Formula  Space group  Case  Method  Remark  Result  observed
HfTi5N6  No. 12  (100) face, 13.6 Å thin film  optB88-vdW  -  E_vac − E_F 3.44 eV  -
Pd2SnGe  No. 31  (100) face, 5.3 Å thin film  DFT-LDA  doubtful  DOS within ~0.2 eV of E_F 0.454 states/eV per atom  -
Ir4Ni4Ge3Si5  No. 6  -  GGA-PBE  doubtful: it includes the strain energy of another functional's geometry  E_f -0.48 eV atom⁻¹  -
Mg4GaBi  No. 166  point defect Ag_{Mg} (10-fold site), 1 of 16 replaced  GGA-PBEsol  -  substitutional energy 0.15 eV  -
hafnium zirconate (HfZrO4)  No. 119  -  GGA-PBEsol  -  bulk modulus 187 GPa  -
zinc chromite (ZnCr2O4)  No. 141  point defect O_{i}^0, periodic cell with 28 atoms  HSE06 hybrid DFT  -  calculated width of the largest electronic gap close to E_F 4.110 eV; calculated energy separation between the highest filled and lowest empty states 4.110 eV; net spin magnetisation per cell 0.000 μB; maximum atom-resolved spin moment 2.890 μB  -
ZnCdIn4O8  F-43m  -  GGA-PBEsol  -  volume per atom 13.4 Å³ per atom  -
VPtSi  No. 216  (110) face, 8.2 Å thin film  GGA-PBE  -  DOS within ~0.2 eV of E_F 0.733 states/eV per atom; spin polarization near E_F 34.50 %; maximum atom-resolved spin moment 1.809 μB  -
Mg4Se3Te  Cm  (010) surface, 4.3 Å film  DFT-LDA  -  CBM depth below vacuum 3.32 eV  -
boron monoarsenide (BAs)  No. 194  2D form, 2-layer stack  HSE03  -  E_vac − E_VBM 5.18 eV  -
w-BN  P63mc  (11-20) surface, 8.9 Å film  r2SCAN meta-GGA  -  CBM depth below vacuum 2.48 eV  BN (cubic, F-43m): electron affinity = -0.3 eV
IrCoAl2  No. 123  (110) face, 6.2 Å thin film  GGA-PBE  -  DOS within ~0.2 eV of E_F 0.606 states/eV per atom; spin polarization near E_F -19.86 %; maximum atom-resolved spin moment 0.543 μB  -
Hf2ZrCN2  No. 44  -  SevenNet-0 (machine-learned potential)  -  E_f -1.54 eV atom⁻¹  -
CoNiSi4  No. 123  -  PET-OMat-S (machine-learned potential)  -  volume per atom 12.9 Å³ per atom  -
rock-salt calcium monoselenide  No. 225  point defect Li_{i}^0, in the selenium-rich limit, using a cell of 32 atoms  GGA-PBE  doubtful: it includes the strain energy of another functional's geometry  defect formation energy 1.42 eV  -
TaNiAl2  No. 119  (100) face, 9.4 Å thin film  GGA-PBE  -  E_vac − E_F 4.38 eV  -
SnSi3Ge4  No. 156  point defect Bi_{Ge} (site 3 of 4), 1 of 16 replaced  AM05  -  DOS within ~0.4 eV of E_F 0.131 states/eV per atom  -
half-Heusler ScPdSb  -  point defect Cu_{i}^0, supercell size: 24 atoms, reference: pure elements  GGA-PBEsol  -  defect formation energy 1.17 eV  -
NaCoF4  No. 65  (010) face, 14.2 Å thin film  PBEsol+U  -  magnetization M 0.67 μB per atom  -
AlGaN2  No. 115  (100) face, 7.9 Å thin film  GGA-PBEsol  -  E_vac − E_VBM 5.59 eV  -
MnFeGe2  No. 4  (001) face, 4.7 Å thin film  GGA-PBE  -  DOS within ~0.2 eV of E_F 0.644 states/eV per atom; spin polarization near E_F -29.09 %; maximum atom-resolved spin moment 2.673 μB  -
orthorhombic barium dichloride  -  (001) face, 14.0 Å thin film  GGA-PBEsol  -  calculated minimum vertical band gap 5.138 eV  -
AlFe2Si  No. 225  (110) face, 7.9 Å thin film  GGA-PBE  doubtful: it includes the strain energy of another functional's geometry  surface formation energy 2.20 J m-2  -
quartz (silicon dioxide)  No. 152  (0001) face, 5.5 Å thin film  PBEsol+D3(BJ)  -  E_vac − E_VBM 8.34 eV  SiO2 (amorphous): ionisation energy = 9.4 eV